DFT results

Formula	Symmetry	System	Theory	Remark	Ideal strength in uniaxial strain (first peak of the true stress) [GPa]	Engineering tensile strain at the peak stress [%]	Ratio of the ideal strength to the longitudinal modulus
tetragonal tantalum trialuminide	I4/mmm	D0₂₂ structure, uniaxial strain normal to (001), lateral dimensions fixed	r²SCAN	not checked against measurements; in r2SCAN an instability sets in before the peak	32.6	24	0.108